DFT results

At the DFT-HSE06 level, Si substituting for P (next to 1 Al and 3 Ga) in gallium aluminum phosphide (GaAl2P3) in P3m1, No. 156 (16.7% Si) (remark: doubtful) shows a total magnetization of the cell of 0.000 μB and a highest spin magnetic moment among all atomic sites of 0.000 μB.
According to DFT-r2SCAN, vanadium substituting for Ta in tantalum niobium oxide (TaNbO5) in P2/m, No. 10 (1 in 4) has a substitution energy E_sub of 2.81 eV.
At the DFT-PBEsol level, an intermetallic AgInSn(11-20) slab in P3m1, No. 156 (5.2 Å film) shows a WF of 4.24 eV.
According to DFT-PBE, an intermetallic PdAu(11-20) slab in R-3m, No. 166 (7.2 Å film) has a mean distance to the closest neighbouring atom of 2.774 Å, a slab thickness d between the centres of the outermost atoms of 5.676 Å and a closest atom–atom distance of 2.727 Å.
According to DFT-r2SCAN, the (001) surface of Mo2CoS4 in C2/m (16.1 Å film) has a calculated bandgap of 0.00 eV.
As measured, Ag (Fm-3m) has a mean surface energy of 1.14 J/m². At the SCC-DFTB (tight binding) level, a hcp Ag(0001) slab (16.4 Å film) shows a surface energy per unit area of 1.07 J/m².
According to HSE06@PBE, CdHgZnTe3 in P3m1 has a calculated largest energy gap near the Fermi level of 0.848 eV and a calculated HOMO-LUMO gap of 0.848 eV.
According to PBE+D3(BJ), HfTiN2BrCl in Pm (remark: doubtful) has a directionally averaged hole effective mass (harmonic mean) of 0.452 m_e.
At the DFT-PBEsol level, ordered MgSn0.5Si0.5N2 in Pc, No. 7 shows a static relative permittivity of 9.5.
At the DFT-r2SCAN level, a neutral Mg-on-In antisite (next to 10 In and 2 Mg) in MgIn5 in P-62m (36-atom cell) shows a density of states within about 0.4 eV of the Fermi energy of 0.450 states/eV per atom.
At the DFT (LDA) level, N substituting for O (site 3 of 6) in MgCdZn4O6 in P3m1 (1 in 18) shows a calculated largest energy gap near the Fermi level of 0.461 eV and a calculated HOMO-LUMO gap of 0.000 eV.
According to DFT-PBE, an ordered Si0.5Ge0.5(10-10) slab in R-3m, No. 166 (4.6 Å film, hydrogen-capped) has a γ (relative to bulk and molecular H2) of 0.335 J/m².